Simulation summary

compound, space group, functional, permittivity at 633 nm (ε1), permittivity at 633 nm (ε2)
Y4MgAgZn2, R-3m, r²SCAN, 0.83, 17